Calculated properties

## chalcopyrite SnMgP₂
DD-RSH-CAM with spin-orbit coupling results
theoretical electronic band gap: 2.24 eV

## Ni₃CoMn₄Ge₄ in Pm
DFT-r2SCAN results
mean atomic volume: 13.3 Å³/atom

## PbLiF₅ in C2/c
r2SCANh results
theoretical minimum direct band gap: 4.92 eV
volumetric mass density: 4.83 g/cm^3
energy relative to competing phases: 31 meV/atom

## GaIrZr₄ in P4/mcc, species: H2, start: crystal
DFT-PBEsol results
remark: the crystal is unstable
energy released on H₂ uptake: 2.09 eV per molecule

## Co₄Fe₅Ge(0001) surface in R-3m
DFT-r2SCAN results
WF: 4.73 eV

## Ga₂MoTi₃ in P-3m1
DFT-r2SCAN results
incompressibility: 153 GPa

## CuAuSn in I4/mmm, (112) surface
r2SCAN+rVV10 results
WF: 4.61 eV

## AgLi₂Sb in F-43m
DFT-HSE06 results
theoretical minimum direct band gap: 0.84 eV